r²SCAN+U predicts that NiPd2O5 [Cc] has an average volume per atom of 10.6 A^3/atom.
DFT (r2SCAN) predicts that SrCoMoN3 [C2/m] has an E_form of -0.52 eV/atom.
r²SCAN+rVV10 predicts that ScSnSbS5 [P21/m] has a calculated band gap of 1.48 eV.
DFT (r2SCAN) gives orthorhombic CaAl₂ThO₆ [#31] a net magnetization of 0.00 Bohr magnetons per atom.
DFT (r2SCAN) predicts that tetragonal TiCo₂Be [#123] has an average volume per atom of 11.0 A^3/atom.
r²SCAN+rVV10 gives orthorhombic HfGe₄Bi₅ [#28] (nonmagnetic calculation) a calculated band gap of 0.00 eV.
r²SCAN+rVV10 predicts that monoclinic GeBN₂Cl [#4] has an average volume per atom of 17.1 A^3/atom.
r²SCAN+U gives triclinic CuZnV₂O₆ [#1] a calculated density of 5.35 g/cm³ and an E_compound − E_competing phases of 32 meV/atom.
hybrid DFT (HSE06) predicts that monoclinic Sr₂V₃O₉ [#9] has a net magnetization of 0.00 Bohr magnetons per atom.
DFT (r2SCAN) predicts that tetragonal TiNb₃Fe₄Al₁₆ [#123] has an E_form of -0.37 eV/atom.
DFT (r2SCAN) predicts that monoclinic BaIn₂RuO₆ [#12] has a calculated density of 5.68 g/cm³, an E_compound − E_competing phases of 115 meV/atom and a cohesive energy per atom of 4.85 eV/atom.
DFT (r2SCAN) gives rhombohedral Zn₃InGaN₄ [#160] a calculated band gap of 0.00 eV.
DFT (r2SCAN) predicts that NbCrPt5 [Cm] has a calculated density of 17.34 g/cm³, an E_compound − E_competing phases of 51 meV/atom, a cohesive energy per atom of 6.01 eV/atom and an electronic DOS g(E_F) of 0.61 per eV per atom.
r²SCANh predicts that Ba2SnTcO6 [P4/mmm] has an average volume per atom of 13.5 A^3/atom.
r²SCAN+rVV10 gives the (101̄2) hexagonal CsZr₃F₁₃ surface [#186] (remark: perhaps lowered by a distortion) a specific surface energy of 0.48 J/m².
r²SCAN+rVV10 predicts that hexagonal ScGa₂ [#191] has a calculated density of 5.90 g/cm³, a cohesive energy per atom of 4.06 eV/atom and an electronic DOS g(E_F) of 0.362 per eV per atom.
DFT (r2SCAN) predicts that Fe2Al2Si3 [P42] has a net magnetization of 0.00 Bohr magnetons per atom.
hybrid DFT (HSE06) gives orthorhombic Ba₄Mn₃O₁₀ [#64] a calculated direct gap E_g^dir of 3.70 eV and a calculated E_g (with SOC) of 3.67 eV.
DFT (r2SCAN) predicts that hexagonal Nb₄SiC₃ [#194] has a net magnetization of 0.00 Bohr magnetons per atom.
DFT (r2SCAN) predicts that tetragonal dimanganese boride [#140] has a calculated density of 7.30 g/cm³, an E_compound − E_competing phases of 40 meV/atom, a cohesive energy per atom of 4.49 eV/atom and an electronic DOS g(E_F) of 0.30 per eV per atom. Experiment gives it a density of 7.18 g/cm³ (tetragonal, theoretical density).
DFT (r2SCAN) predicts that NbV2Si [P42/mmc] has an E_form of -0.40 eV/atom.
DFT (r2SCAN) predicts that orthorhombic CaGePN₃ [#36] has an average volume per atom of 14.0 A^3/atom.
r²SCAN+rVV10 predicts that triclinic CuInSn₂SiN₄ [#2] has a calculated density of 6.23 g/cm³, an E_compound − E_competing phases of 117 meV/atom and a cohesive energy per atom of 4.47 eV/atom.
DFT (r2SCAN) predicts that monoclinic SrCoSc₂S₆ [#8] has an E_form of -1.67 eV/atom.